First-principles data

ωB97M-V/SMD//B3LYP-D4 predicts that the splitting of the germanium model compound GeF3-GeH3 at the Ge-Ge bond by the OH⁻ anion in water (3 additional explicit H₂O, etchant at 1 mol L⁻¹, associative reaction path) (remark: this method missed its lab check; no saddle was found, so a constrained structure stands in for it) has a Gibbs energy of the first transition state relative to the separated reactants (Ge-O forms and H transfer, 25 °C) of 35.6 kJ/mol.
LAK on r2SCAN geometries predicts that an O atom (bonded to 1 In, 1 Ga and 2 Zn; 2.76 Å from the defect) at interstitial H (charge +1; as a hydroxyl; nearest metals Zn at 2.3 Å, Zn at 2.4 Å, In at 2.6 Å, In at 2.6 Å and In at 2.8 Å) in amorphous indium gallium zinc oxide with an atomic ratio of In:Ga:Zn = 3:1:2 (remark: such values missed their lab check; a learned potential made the glass) has a quadrupole coupling C_Q of ¹⁷O of -2.77 MHz.
ωB97M-V//r2SCAN+rVV10 predicts that the reaction [C2H3O2]* + HfCl4 → Cl* + [C2H3O2]HfCl3* at a full inhibitor layer of acetic acid (bound by AcOH + OH* → C2H3O2* + H2O; 4.1 per nm²) on amorphous MoO3 with 4.1 OH per nm² (a model of molybdenum's native oxide) (1.46 nm² cell) (remark: not checked against measurements; a lower path may exist; a structure isn't fully relaxed; from a constrained structure, not a true saddle; one patch of a glass that a learned potential made; other bonds change too; the reference layer relaxed to a lower form) has a transition-state energy (relative to the separated reactants) of -0.48 eV and an activation barrier (from the adsorbed state) of 0.82 eV.
DD-PBE0 on HSE06 geometries predicts that the Hf interstitial in c-elemental silicon (charge state 0, S = 1, approximately C_3v symmetry) (remark: the ground state is unsure; sensitive to the k-mesh) has a net spin on all the Hf atoms of 0.42 electrons and a net spin on all the Si atoms of 1.58 electrons.
PBE0-D3(BJ)//ωB97X-D3(BJ) gives the reaction RuH(PF3)2(g) + e⁻ → Ru(PF3)2⁺(g) + H⁻(g) + e⁻ (remark: not checked against measurements) a thermochemical threshold energy at 0 K of 9.30 eV.
ωB97M-V/SMD//B3LYP-D4 predicts that the first transition state in the aqueous cleavage of the Si-Cl bond of SiCl2(OH)-Cl by OH⁻ (3 further explicit waters, etchant at 1 mol/L, associative path; at this point: Si-O forms) has a Si-Cl Wiberg bond order (bond to the leaving group) of 0.76, an intrinsic atomic orbital charge on the central Si of 1.38 e, an intrinsic atomic orbital charge on the leaving Cl of -0.41 e and a Si-O Wiberg bond order (forming bond) of 0.25.
DFT-r2SCAN predicts that monoclinic (P21/c) HfO2 (clamped to the polar phase's (001) plane at -1% biaxial strain, in its own lowest orientation) (remark: not checked against measurements) has a mean static permittivity (at fixed strain) of 17.2, a static permittivity normal to the film (at fixed strain, with its long axis along the film's normal and its twofold axis in the film's plane) of 14.7, a mean optical permittivity of 4.58, a lowest principal static permittivity (at fixed strain) of 14.2, a middle principal static permittivity (at fixed strain) of 18.3 and a highest principal static permittivity (at fixed strain) of 19.0.
RPBE//rev-vdW-DF2 gives the loss of one H atom from adsorbed CH2CCHC to the Ru(10-15) surface, leaving CHCCHC* and H* (remark: not checked against measurements) a reaction energy (each species adsorbed separately) of 0.15 eV.
r2SCAN+rVV10 predicts that an unsupported ultrathin film of rutile-phase SnO2 (P42/mnm) consisting of 5 cation planes parallel to (101) (without adsorbed species) (remark: not checked against measurements) has an effective coordination number in cation layer 1 (counted from the surface, mean of both faces) of 4.8, an effective coordination number in cation layer 2 (counted from the surface, mean of both faces) of 6.0 and an effective coordination number in cation layer 3 (counted from the surface, mean of both faces) of 6.0.
LDA on r2SCAN+rVV10 geometries predicts that an M-phase (P21/c) ZrO2 (001) film with 6 layers of metal ions and vacuum on both sides (3 H2O adsorbed on each surface per 27 Å² cell) (remark: not checked against measurements) has an energy relative to the bulk monoclinic (P21/c) phase and free H2O at 0 K of -296.9 meV per cation.
HISS gives interstitial H in loosely packed, low-density amorphous InGaZnO4 (4.75 g/cm³) (remark: a learned potential made the glass; only 16 of 32 sites gave a value; leaves out levels buried in the valence band) a standard deviation over sites of the filled Kohn-Sham level of H (charge -1) of 0.15 eV.
r2SCAN ΔSCF on HSE06 geometries predicts that the mean line of the regular Si atoms inside the amorphous SiO2 on the channel's lower face in a stack of HfO2/SiO2 dielectric stack on the (001) surface of Si0.5Ge0.5 constrained in plane to the Si lattice constant (remark: one small model of the interface; the alloy is an ordered stand-in; includes this model's interface dipole) has a core-level Si 2p binding energy (from the valence band maximum of Si0.5Ge0.5, calibrated to one measured line) of 103.76 eV.
vdW-DF2 predicts that EtNH2 adsorbed on bare RuAl(110) (undissociated, 1.00 molecules/nm²) (remark: the same calculation in r2SCAN+rVV10 missed its lab check) has an adsorption energy (negative if bound) of -0.97 eV.
r2SCAN+rVV10 predicts that GaMe3 adsorbed on hydroxylated wurtzite ZnO(10-10), with 3.0 terminal OH, 3.0 bridging OH and 3.0 H2O per nm² (undissociated, 0.75 molecules/nm²) (remark: a bond of the surface opens) has a shortest bond from adsorbate Ga to surface O of 2.03 Å and a largest change in Ga-C bond length on adsorption of 0.046 Å.
binary-encounter-Bethe (BEB) theory on Hartree-Fock orbitals with an ωB97M-V threshold gives gaseous W(CO)4 (name: tetracarbonyltungsten) (remark: not checked against measurements; Hartree-Fock's electronic state may differ from DFT's) a total electron-impact ionization cross section at 10 eV of 0.967 Å², a total electron-impact ionization cross section at 12 eV of 2.02 Å², a total electron-impact ionization cross section at 15 eV of 3.31 Å², a total electron-impact ionization cross section at 20 eV of 5.76 Å², a total electron-impact ionization cross section at 30 eV of 10.5 Å² and a total electron-impact ionization cross section at 50 eV of 14.8 Å².
DFT-PBEsol predicts that Hg3NbF6 (P-31m) (r2SCAN structure) (remark: without dispersion, so weakly bound layers or chains may lie too far apart) has a product ρλ of resistivity and mean free path (constant mean free path, along a) of 16.5 ×10⁻¹⁶ Ω m², a product ρλ of resistivity and mean free path (constant mean free path, along c) of 84300 ×10⁻¹⁶ Ω m² and a product ρλ of resistivity and mean free path (constant mean free path, from the conductivity's mean over directions) of 24.7 ×10⁻¹⁶ Ω m².